Computed values

PBEsol on rescaled r2SCAN geometries predicts that a Brᵢ center in cubic W in Pm3̄n (1 bar Br₂ atmosphere, in the absence of compound formation) (remark: not checked against measurements) has a log10 of the solubility in Br atoms per host atom (100 °C) of -119.6, a log10 of the solubility in Br atoms per host atom (400 °C) of -68.7 and a log10 of the solubility in Br atoms per host atom (800 °C) of -45.0.
PBEsol on rescaled r2SCAN geometries gives interstitial Br in TiAl in P4/mmm (under 1 bar of Br2, if no compound forms) (remark: not checked against measurements; run without spin, though r2SCAN would give the crystal moments) a log10 of the solubility in Br atoms per host atom (100 °C) of -49.1, a log10 of the solubility in Br atoms per host atom (400 °C) of -29.5 and a log10 of the solubility in Br atoms per host atom (800 °C) of -20.3.
r²SCAN gives a Brᵢ center in cubic Ni₃Si in Pm3̄m (Br kicks out one Si and occupies its site, Br₂ partial pressure of 1 bar, neglecting compound formation) (remark: not checked against measurements; the small cell strains the interstitial, raising its energy) a log10 of the solubility in Br atoms per host atom (100 °C) of -108.9, a log10 of the solubility in Br atoms per host atom (400 °C) of -62.0 and a log10 of the solubility in Br atoms per host atom (800 °C) of -40.2.
RPBE on rescaled r2SCAN geometries predicts that the Br–vacancy complex in cubic Pt in Fm3̄m (vacancies in thermal equilibrium, Br₂ partial pressure of 1 bar, neglecting compound formation) (remark: not checked against measurements; run without spin, though r2SCAN would give the crystal moments) has a log10 of the solubility in Br atoms per host atom (100 °C) of -43.3, a log10 of the solubility in Br atoms per host atom (400 °C) of -25.5 and a log10 of the solubility in Br atoms per host atom (800 °C) of -17.1.